Simulation summary

formula, system, theory, remark, result
α-cristobalite SiO2(101) with a surface OCH3 density of 4.9 nm⁻², "C atom (in C2H6Ga; bonded to 3 H and Ga; one of 2 alike) of reacted GaMe3 (split into C2H6Ga (on O) and C2H6 (with CH3 from the slab, with no bond to the surface)), θ = 0.61 nm⁻²", PBEsol ΔSCF on r²SCAN+rVV10 geometries, "its lab check passed, but had no case like this; other products may be lower", "E_B(C 1s) (adsorbate-free surface E_vac = 0, calibrated to one experimental line) 288.33 eV"
the reaction CH3C(O)2CHC(C)O* → CH3C(O)2CHCO* + C* on Rh(100), -, r²SCAN+rVV10//rev-vdW-DF2, not checked against measurements, reaction energy with each species adsorbed separately -1.29 eV
"thermal ALD of RuAl on Al-terminated RuAl(100) from RuO4, then Al(CH3)2Cl, then H2", "doses: 10 Pa for 2 s then 100 Pa for 10 s then 100 Pa for 10 s, with 5 s purges", a mean-field microkinetic model on RPBE//rev-vdW-DF2 (worse than guessing on published processes), "this model missed its lab check; saturation is unsure, as dense layers rebuild the surface; no growth of RuAl, with solid Al2O3 favoured; that may be false, as this functional puts deposition too far uphill; the co-reactant alone keeps depositing its own metal", net growth per cycle (GPC) of Al at 300 °C -0.028 atoms/nm²
HCOOH* dissociation to CHOH* and O* on the Ir(111) surface with 1.2 preadsorbed EtCp ligands per nm², surface cell area 1.61 nm², harmonic transition-state theory on optB88-vdW//rev-vdW-DF2, the same calculation in rev-vdW-DF2 missed its lab check on clean surfaces' barriers; any barrier to entering the layer is left out, "log10 of the reactive sticking probability at 300 °C, assuming no blocking by the layer -5.4"
gaseous InBr3(thf), name: tribromo(tetrahydrofuran)indium, binary-encounter-Bethe (BEB) theory on G0W0 levels//ωB97X-D3(BJ), not checked against measurements, ionization rate constant K_iz for Maxwellian electrons at T_e = 2 eV 8.5e-16 m³/s; ionization rate constant K_iz for Maxwellian electrons at T_e = 3 eV 6.9e-15 m³/s; ionization rate constant K_iz for Maxwellian electrons at T_e = 5 eV 4.3e-14 m³/s; ionization rate constant K_iz for Maxwellian electrons at T_e = 10 eV 2.1e-13 m³/s
adsorbate-free Pt(111), "Si atom (in H3NSi3; bonded to H and N, and to 3 Pt of the surface; one of 3 alike) of reacted trisilylamine (split into H3NSi3 (on Pt) and 6 × H (on Pt)), θ = 0.94 nm⁻²", PBEsol ΔSCF on r²SCAN+rVV10 geometries, not checked against measurements; other products may be lower, "Si 2p3/2 CLS (reference: Si bonded to 3 H and N in SiH3(NSi2H6) gas, WF of the adsorbate-free surface added) -1.07 eV"
substitutional fluorine impurity (F_O) in amorphous In-Ga-Zn-O of composition In:Ga:Zn = 1:1:2, "O site, pre-defect nearest-neighbor distances 1.93 Å (Zn), 2.01 Å (Zn), 2.08 Å (In), 2.11 Å (Zn)", hybrid DFT (HSE06), a learned potential made the glass; not checked against measurements; one site in one model; includes a lasting rearrangement of the glass, "Fermi level, counted upwards from the conduction band minimum, at which the ion takes two electrons and parts into a neutral O vacancy and a distant ion (charge +1) 0.03 eV"
a Si dangling bond (backed by two C and one N) with added O near the interface of nitrided SiO2 on 4H-SiC(11-20), 0.7 Å into the 4H-SiC from interface 2, DFT (r2SCAN), "one site in one model; the site was built around H, so may be tight; a lower structure may be missing; not checked against measurements", "binding energy of O relative to a free O atom (positive if bound), charge state 0 before and after binding 5.01 eV; binding energy of O relative to a free O atom (positive if bound), charge state -1 before and after binding 7.05 eV; binding energy relative to an isolated O atom (positive if bound) with the Fermi level at the 4H-SiC valence band maximum 4.08 eV; energy gain on capture of a neutral O atom from vacuum (Fermi level at the centre of the 4H-SiC gap, positive if exothermic) 5.98 eV; binding energy with respect to free atomic oxygen for a Fermi level at the 4H-SiC conduction-band edge (positive means favourable) 7.05 eV"